Within HISS, Mo2Rh (Cmme, #67) is found to have a density of states within about 0.2 eV of the Fermi level of 0.445 states/eV per atom.
Within r2SCAN+SOC, W2CuPd3 (Pmm2) (on the lattice of W2PtPd3) is found to have a density of states within about 0.2 eV of the Fermi level of 0.558 states/eV per atom.
La2P (I41/amd, #141) was studied in optB88-vdW, where its density of states within about 0.2 eV of the Fermi level equals 1.321 states/eV per atom.
Within BEEF-vdW, Sr3InO (Pm-3m, #221) (+2% biaxial strain in the (001) plane, other dimensions held) is found to have a density of states within about 0.2 eV of the Fermi level of 0.878 states/eV per atom, an energy relative to the unstrained cell of 4.696 meV/atom and a mean in-plane stress, positive in tension of 1.346 GPa.